First-principles data

Within HSE06 + Boltzmann transport with a constant mean free path, Mg2TiIr5B2 [P4/mbm] (r2SCAN structure) (remark: the same calculation in r2SCAN missed its lab check; the mean Hall coefficient's sign depends on the scattering that is assumed; so anisotropic that a polycrystal's value can lie far from the mean) is found to have an ordinary RH at 295 K (H ∥ a, low-field limit, negative if electron-like) of 6.65 ×10⁻¹⁰ m³/C, an ordinary Hall resistivity per unit field ρH/B at 295 K for weak B along c (negative for electron-like conduction) of -9.78 ×10⁻¹⁰ m³/C and a directional mean of the ordinary Hall coefficient for ωcτ ≪ 1 at 295 K (RH < 0 for electrons) of 1.17 ×10⁻¹⁰ m³/C.

Within LAK + Boltzmann transport with a constant relaxation time, Bi3CuZr5 [P63/mcm, hexagonal] (structure optimized with r2SCAN) (remark: the same calculation in r2SCAN missed its lab check on Hall coefficients for a constant mean free path; so anisotropic that a polycrystal's value can lie far from the mean) is found to have an ordinary RH at 295 K (H ∥ a, low-field limit, negative if electron-like) of 3.87 ×10⁻¹⁰ m³/C, an ordinary Hall resistivity per unit field ρH/B at 295 K for weak B along c (negative for electron-like conduction) of -9.56 ×10⁻¹⁰ m³/C and a directional mean of the ordinary Hall coefficient for ωcτ ≪ 1 at 295 K (RH < 0 for electrons) of -0.608 ×10⁻¹⁰ m³/C.

Zn5Rh8B4 [Cmmm, orthorhombic] (relaxed using the r2SCAN functional, c the shortest axis and b the longest) was studied in LAK + Boltzmann transport with a constant mean free path (remark: the same calculation in r2SCAN missed its lab check; so anisotropic that a polycrystal's value can lie far from the mean), where its ordinary RH at 295 K (H ∥ a, low-field limit, negative if electron-like) equals 3.33 ×10⁻¹⁰ m³/C, its normal Hall coefficient at 295 K (low field along b, negative for n-type conduction) equals 2.23 ×10⁻¹⁰ m³/C, its ordinary Hall resistivity per unit field ρH/B at 295 K for weak B along c (negative for electron-like conduction) equals -0.530 ×10⁻¹⁰ m³/C and its directional mean of the ordinary Hall coefficient for ωcτ ≪ 1 at 295 K (RH < 0 for electrons) equals 1.68 ×10⁻¹⁰ m³/C.

Within HSE06 + Boltzmann transport with a constant relaxation time, L12 TaIr3 [Pm-3m] (r2SCAN structure) (remark: the same calculation in r2SCAN missed its lab check on Hall coefficients for a constant mean free path) is found to have an ordinary Hall coefficient for ωcτ ≪ 1 at 295 K (RH < 0 for electrons) of 3.83 ×10⁻¹⁰ m³/C.

Lu5Ge3C [P63/mcm] (r2SCAN structure) was studied in r2SCAN + Boltzmann transport with a constant relaxation time (remark: this method missed its lab check on Hall coefficients for a constant mean free path; so anisotropic that a polycrystal's value can lie far from the mean), where its ordinary RH at 295 K (H ∥ a, low-field limit, negative if electron-like) equals 11.9 ×10⁻¹⁰ m³/C, its ordinary Hall resistivity per unit field ρH/B at 295 K for weak B along c (negative for electron-like conduction) equals -6.30 ×10⁻¹⁰ m³/C and its directional mean of the ordinary Hall coefficient for ωcτ ≪ 1 at 295 K (RH < 0 for electrons) equals 5.83 ×10⁻¹⁰ m³/C.

Within r2SCAN + Boltzmann transport with a constant relaxation time, Zn17La2 [R-3m, rhombohedral] (structure optimized with r2SCAN) (remark: this method missed its lab check on Hall coefficients for a constant mean free path) is found to have an ordinary RH at 295 K (H ∥ a, low-field limit, negative if electron-like) of 1.02 ×10⁻¹⁰ m³/C, an ordinary Hall resistivity per unit field ρH/B at 295 K for weak B along c (negative for electron-like conduction) of 4.71 ×10⁻¹⁰ m³/C and a directional mean of the ordinary Hall coefficient for ωcτ ≪ 1 at 295 K (RH < 0 for electrons) of 2.25 ×10⁻¹⁰ m³/C.

TaSiAs [P4/nmm] (r2SCAN structure) was studied in r2SCAN + Boltzmann transport with a constant relaxation time (remark: this method missed its lab check on Hall coefficients for a constant mean free path; the mean Hall coefficient's sign depends on the scattering that is assumed), where its ordinary RH at 295 K (H ∥ a, low-field limit, negative if electron-like) equals -2.16 ×10⁻¹⁰ m³/C, its ordinary Hall resistivity per unit field ρH/B at 295 K for weak B along c (negative for electron-like conduction) equals -5.22 ×10⁻¹⁰ m³/C and its directional mean of the ordinary Hall coefficient for ωcτ ≪ 1 at 295 K (RH < 0 for electrons) equals -3.18 ×10⁻¹⁰ m³/C.

Within r2SCAN + Boltzmann transport with a constant relaxation time, fcc calcium [Fm-3m, cubic] (structure optimized with r2SCAN) (remark: this method missed its lab check on Hall coefficients for a constant mean free path) is found to have an ordinary Hall coefficient for ωcτ ≪ 1 at 295 K (RH < 0 for electrons) of -3.40 ×10⁻¹⁰ m³/C.